Calculated properties

formula	system	functional	remark	integrated IR absorption intensity per cell, polarised along the surface normal [km/mol]
alpha-cristobalite SiO<sub>2</sub> (101) surface carrying 4.9 × 10¹⁴ single silanols/cm²	band of the antisymmetric Hf-Cl stretch of Cl bonded to Hf (one mode per cell) at the reacting site before the step O-HfCl3* + MeOH → O-HfCl2(OMe)* + HCl (earlier: HfCl4 binds at O-H and loses Cl as HCl), cell area 1.6 nm²	DFT-PBEsol	not checked against measurements; less sure, as it couples to atoms that were held	5.2